Calculated properties

| Crystal | System | Functional | Result |
|---|---|---|---|
| an intermediate of the gas-phase ligand exchange AlF3 + SnCl4 → AlClF2 + SnCl3F | singlet, with both the old and the new bonds | ωB97X-D3(BJ) | molar entropy at 298 K and 1 bar referenced to the isolated reactants -146.6 J/(mol K); overall charge on the first reactant's atoms by Hirshfeld (stockholder) partitioning -0.19 e |
| product complex of the gas-phase abstraction Al(CH3CH(CH3)O)(CH3)2 + NH2 → Al(CH3CH(CH3)O)(CH2)(CH3) + NH3 | spin-1/2 state | ωB97X-D3(BJ) | molar entropy at 298 K and 1 bar referenced to the isolated reactants -154.0 J/(mol K); d(Al–N) of the additional bond between the reactants 2.06 Å; Mayer bond order of the additional Al–N bond between the two reactants 0.52; overall charge on the first reactant's atoms by Hirshfeld (stockholder) partitioning -0.15 e; net spin population on the first reactant fragment 0.99 |